Computed values

volume diffusion of niobium in rhodium by RPBE (remark: the same calculation in r2SCAN missed its lab check) -> migration barrier of the Nb_Rh–V_Rh complex 1.83 eV